Task: estimate the DFT (r2SCAN) result for two-layer pseudowollastonite (CaSiO3) (C2/c).
Answer: calculated energy band gap 5.46 eV

Task: estimate the DFT (r2SCAN) result for tetragonal Ni$_{5}$V$_{4}$ (I4/mmm).
Answer: Wulff shape elongation 1, flatness of the Wulff polyhedron 1.04, average surface energy γ$_{avg}$ of the Wulff particle 2.385 J/m2 and nanoparticle formation energy (size 5 nm) 0.100 eV atom⁻¹

Task: estimate the DFT (r2SCAN) result for trigonal Zr$_{8}$F (P$\bar{3}$m1) (no spin).
Answer: cell volume per atom 21.5 Å³ per atom

Task: estimate the DFT (r2SCAN) result for a neutral W vacancy in YWN2 (P63/mmc).
Answer: change in net magnetic moment per vacancy -8.99 μ_B

Q: What does r2SCAN+U give for super-tetragonal FeBiO$_{3}$?
A: The E$_{form}$ is -1.52 eV atom⁻¹.

Task: estimate the HSE06 with spin-orbit coupling result for tetragonal Ga$_{2}$SiS (I$\bar{4}$2d).
Answer: calculated energy band gap 2.08 eV

Task: estimate the DFT (r2SCAN) result for orthorhombic Ag$_{3}$Pd$_{4}$ (Immm).
Answer: magnetic moment per atom 0.00 μB/atom

Task: estimate the DFT (r2SCAN) result for the (11-22) surface of LaPt5 (P6/mmm).
Answer: vacuum work function 4.55 eV

Q: What does r2SCAN+rVV10 give for LaIn5 (Immm)?
A: The G is 25 GPa and the elastic modulus is 65 GPa.

Task: estimate the DFT (r2SCAN) result for orthorhombic Cd$_{4}$Se$_{3}$S (Pmn2$_{1}$).
Answer: bulk modulus B 53 GPa

Task: estimate the DFT (r2SCAN) result for orthorhombic CaSr$_{2}$P$_{2}$ (Pnma).
Answer: E$_{form}$ -1.24 eV atom⁻¹

Task: estimate the DFT (r2SCAN) result for orthorhombic CuCsSe$_{4}$ (P2$_{1}$2$_{1}$2$_{1}$).
Answer: bulk modulus B 15 GPa

Task: estimate the hybrid DFT (HSE06) result for tetragonal SnMg$_{2}$SiP$_{4}$ (I$\bar{4}$).
Answer: calculated energy band gap 2.32 eV

Q: What does DFT (r2SCAN) give for interstitial F (F$_{\mathrm{i}}$) in orthorhombic MgB$_{7}$ (Imma)?
A: The V(host + one F atom) − V(host) is 10.1 Å3 and the difference in total cell magnetic moment (with minus without one interstitial F atom) is 0.00 μ_B.

Q: What does r2SCAN+rVV10 give for rhombohedral Zr$_{4}$O (R$\bar{3}$)?
A: The theoretical density is 6.67 g/cm3, the energy above the lowest-energy combination of other phases is 0 meV per atom, the cohesion energy is 6.60 eV atom⁻¹ and the density of states at the Fermi level is 0.34 per eV per atom.

Q: What does the study of a defect (r2SCAN, against HSE06's band edges) give for interstitial P (P$_{\mathrm{i}}$) in triclinic AlGa$_{3}$O$_{6}$ (P$\bar{1}$)?
A: The ΔE$_{f}$ of the defect at midgap under optimal growth conditions for its formation is 3.15 eV and the ΔE$_{f}$ of the interstitial (E$_{F}$ at mid-gap, μ of the pure element) is 2.42 eV.